DFT results

bare Co(0001), reaction Ru(tmm)(CO)3 → Ru(tmm)(CO)2* + CO* (Ru(tmm)(CO)3 = tricarbonyl(trimethylenemethane)ruthenium) at a full inhibitor layer of butanal (bound by butanal → C4H7O* + ½ H2; 6.1 per nm²), 1.47 nm² cell, gas at 10 Pa; transition-state theory on optB88-vdW//r2SCAN+rVV10 (remark: not checked against measurements; from a constrained structure, not a true saddle; the inhibitors move aside, over an unknown barrier; with estimated vibrations); lg(k/s⁻¹) for the reaction starting from the adsorbed state, 250 °C: -45.9
buckled-dimer p(2×2) phase of the clean Si<sub>0.5</sub>Ge<sub>0.5</sub> (100) face, reaction Si3H8 → Si2H5* + SiH3*, 1.22 nm² cell, gas at 10 Pa; transition-state theory on optB88-vdW//r2SCAN+rVV10 (remark: r2SCAN+rVV10 missed its lab check on sticking probabilities; a lower path may exist; one random arrangement of the alloy; with estimated vibrations); lg(k/s⁻¹) for the reaction starting from the adsorbed state, 250 °C: 4.9
bare (111) face of copper, reaction CoCp(CO)2 → Co(C5H5)(CO)* + CO* (CoCp(CO)2 = dicarbonyl(cyclopentadienyl)cobalt) at a full inhibitor layer of aniline (bound by aniline → C6H6N* + ½ H2; 5.4 per nm²), less one molecule per cell,, 1.48 nm² cell, gas at 10 Pa; transition-state theory on optB88-vdW//r2SCAN+rVV10 (remark: not checked against measurements; from a constrained structure, not a true saddle; the top may be a constrained point on the way into the layer; with estimated vibrations); lg(k/s⁻¹) for the reaction starting from the adsorbed state, 250 °C: -13.2
β-Si3N4(0001) with 6.0 OH and 6.0 NH per nm², carrying the product of Ru(chd)(CO)3 → Ru(chd)(CO)2* + CO, reaction Ru(chd)(CO)2* + H2 → Ru(chd)(CO)(H2)* + CO, 1.50 nm² cell, gas at 10 Pa; transition-state theory on rev-vdW-DF2//r2SCAN+rVV10 (remark: not checked against measurements; the reference surface relaxed to a lower form; the slab has a lower form; with estimated vibrations); lg(k/s⁻¹) for the reaction starting from the adsorbed state, 250 °C: -5.1
amorphous WO3 with 4.1 OH per nm² (a model of tungsten's native oxide), reaction O-[C6H11]* + MoCl5 → O-MoCl4* + [C6H11]Cl at a full inhibitor layer of 3-hexyne (bound by hexyne + H* → C6H11*; 2.7 per nm²), less one molecule per cell,, 1.46 nm² cell, gas at 10 Pa; transition-state theory on optB88-vdW//r2SCAN+rVV10 (remark: not checked against measurements; a higher saddle may lie on the way; from a constrained structure, not a true saddle; may be too low, as electrons probably enter the slab's coarsely sampled conduction band; one patch of a glass that a learned potential made; with estimated vibrations); lg(k/s⁻¹) for the reaction starting from the adsorbed state, 400 °C: -10.8
bare a-Al<sub>2</sub>O<sub>3</sub>, reaction [C6H6N]* + Ru(tmm)(CO)3 → [C6H6N]Ru(tmm)(CO)2* + CO (Ru(tmm)(CO)3 = tricarbonyl(trimethylenemethane)ruthenium) at a full inhibitor layer of aniline (bound by aniline → C6H6N* + H*; 2.7 per nm²), less one molecule per cell,, 1.11 nm² cell, gas at 10 Pa; transition-state theory on ωB97M-V//r2SCAN+rVV10 (remark: not checked against measurements; from a constrained structure, not a true saddle; one patch of a glass that a learned potential made; with estimated vibrations); lg(k/s⁻¹) for the reaction starting from the adsorbed state, 250 °C: -10.8
pristine (100) surface of TiN, reaction Mo(CO)6 → MoC6O6* (in which its C bonds to the surface's N), 1.16 nm² cell, gas at 10 Pa; transition-state theory on optB88-vdW//r2SCAN+rVV10 (remark: r2SCAN+rVV10 missed its lab check on sticking probabilities; with estimated vibrations); lg(k/s⁻¹) for the reaction starting from the adsorbed state, 250 °C: 5.8
disordered RuO2 layer on Ru(0001), with 3.8 OH per nm² (a model of ruthenium's native oxide), reaction Hf(NEtMe)4 → C12H31HfN4* + H* (by C-H scission; Hf(NEtMe)4 = tetrakis(ethylmethylamido)hafnium), 1.57 nm² cell, gas at 10 Pa; transition-state theory on optB88-vdW//r2SCAN+rVV10 (remark: r2SCAN+rVV10 missed its lab check on sticking probabilities; a lower, reacted state exists; a structure isn't fully relaxed; includes a change of the surface's moments; includes a rearrangement of the surface; its electronic state is in doubt; one patch of a glass that a learned potential made); lg(k/s⁻¹) for the reaction starting from the adsorbed state, 250 °C: 12.1
amorphous MoO3 with 4.1 OH per nm² (a model of molybdenum's native oxide), reaction Ru(tmm)(CO)3 → Ru(tmm)(CO)2* + CO (Ru(tmm)(CO)3 = tricarbonyl(trimethylenemethane)ruthenium) at a full inhibitor layer of ethanol (bound by EtOH + OH* → C2H5O* + H2O; 3.4 per nm²), 1.46 nm² cell, gas at 10 Pa; transition-state theory on HSE06-D3(BJ)//r2SCAN+rVV10 (remark: not checked against measurements; from a constrained structure, not a true saddle; one patch of a glass that a learned potential made; with estimated vibrations); lg(k/s⁻¹) for the reaction starting from the adsorbed state, 250 °C: -5.0
H/Si(100)-(2×1) at one H per dimer atom, reaction Hf(MeCp)2Me(OMe) → Hf(MeCp)2(OMe)* + Me* (opening one of the surface's Si-Si bonds; Hf(MeCp)2Me(OMe) = methoxo(methyl)bis(methylcyclopentadienyl)hafnium), 1.18 nm² cell, gas at 10 Pa; transition-state theory on HSE06-D3(BJ)//r2SCAN+rVV10 (remark: r2SCAN+rVV10 missed its lab check on sticking probabilities; from a constrained structure, not a true saddle; with estimated vibrations); lg(k/s⁻¹) for the reaction starting from the adsorbed state, 250 °C: -2.1
bare Mo(110), reaction MoF6 → MoF5* + F* at a full inhibitor layer of butylphosphonic acid (bound by BuPO3H2 → PC4H10O3* + ½ H2; 5.9 per nm²), 1.54 nm² cell, gas at 10 Pa; transition-state theory on optB88-vdW//r2SCAN+rVV10 (remark: not checked against measurements; a structure isn't fully relaxed; each molecule is taken to wait as the bound ion; from a constrained structure, not a true saddle; its electronic state is in doubt; the adsorbed precursor is ionized, so this holds only at about one per cell; the inhibitors move aside, over an unknown barrier; with estimated vibrations); lg(k/s⁻¹) for the reaction starting from the adsorbed state, 400 °C: -35.8
amorphous SiO2 with 4.1 OH per nm², reaction O-[C5H10F3Si]* + MoO2Cl2 → O-MoOCl2(O[C5H10F3Si])* at a full inhibitor layer of (dimethylamino)dimethyl(3,3,3-trifluoropropyl)silane (bound by SiMe2(C2H4CF3)(NMe2) + H* → SiC5H10F3* + C2H7N; 2.1 per nm²), 1.45 nm² cell, gas at 10 Pa; transition-state theory on HSE06-D3(BJ)//r2SCAN+rVV10 (remark: not checked against measurements; an unconfirmed saddle; one patch of a glass that a learned potential made; the slab has a lower form; with estimated vibrations); lg(k/s⁻¹) for the reaction starting from the adsorbed state, 400 °C: -3.5
amorphous HfO2 with 6.7 F per nm², reaction MoO2Cl2 → MoO2Cl* + Cl* at a full inhibitor layer of butanethiol (bound by BuSH + F* → C4H9S* + HF; 4.2 per nm²), 1.19 nm² cell, gas at 10 Pa; transition-state theory on optB88-vdW//r2SCAN+rVV10 (remark: not checked against measurements; from a constrained structure, not a true saddle; one patch of a glass that a learned potential made; the slab has a lower form; with estimated vibrations); lg(k/s⁻¹) for the reaction starting from the adsorbed state, 400 °C: 2.9
hydroxylated hexagonal La2O3(0001), with 10.0 OH per nm², reaction O-H* + Ru(dmbd)(CO)3 → O-Ru(CO)3(dmbd·H)* (Ru(dmbd)(CO)3 = tricarbonyl(2,3-dimethylbutadiene)ruthenium), 1.20 nm² cell, gas at 10 Pa; transition-state theory on ωB97M-V//r2SCAN+rVV10 (remark: r2SCAN+rVV10 missed its lab check on sticking probabilities; a lower path may exist; other bonds change too; the slab has a lower form; the surface has many forms, and lower ones may exist; with estimated vibrations); lg(k/s⁻¹) for the reaction starting from the adsorbed state, 250 °C: -7.0
a-Ta<sub>2</sub>O<sub>5</sub> (4.7 OH/nm²), reaction Mo(MeCp)(CO)2(NO) → Mo(CO)2(NO)* + MeCp* (Mo(MeCp)(CO)2(NO) = dicarbonyl(methylcyclopentadienyl)(nitrosyl)molybdenum), 1.27 nm² cell, gas at 10 Pa; transition-state theory on optB88-vdW//r2SCAN+rVV10 (remark: r2SCAN+rVV10 missed its lab check on sticking probabilities; one patch of a glass that a learned potential made; the saddle may be that of another motion; the slab has a lower form; with estimated vibrations); lg(k/s⁻¹) for the reaction starting from the adsorbed state, 250 °C: -4.3
bare (0001) face of ruthenium, reaction Ta(NtBu)(NMe2)3 → Ta(NtBu)(NMe2)2* + NMe2* (Ta(NtBu)(NMe2)3 = (tert-butylimido)tris(dimethylamido)tantalum) at a full inhibitor layer of (dimethylamino)trimethylsilane (bound by SiMe3(NMe2) → SiC5H14N* + ½ H2; 1.9 per nm²), 1.57 nm² cell, gas at 10 Pa; transition-state theory on r2SCAN+rVV10 (remark: not checked against measurements; from a constrained structure, not a true saddle; the inhibitors move aside, over an unknown barrier; with estimated vibrations); lg(k/s⁻¹) for the reaction starting from the adsorbed state, 250 °C: -12.1